Formula	System	Functional	Remark	Ni-C distance in the transition state (breaking bond) [Å]	Magnitude of the transition state's imaginary frequency (rigid slab) [cm-1]	Net Bader charge on the adsorbate in the transition state [e]	Zero-point correction to the forward barrier [eV]
reaction Ni(CH2CHCH2)(Cp)* → Ni(CH2CHCH2)* + (Cp)* on Ni-terminated δ-Ni2Si(100) (axes b < a < c) precovered with 3.8 Cl per nm²	surface cell area 1.05 nm²	rev-vdW-DF2	the layer rearranges into a higher form than its reference, and a lower one may exist; close to its periodic image, so may depend on the cell's size; DFT didn't follow the whole path	2.42	54	-0.25	0.00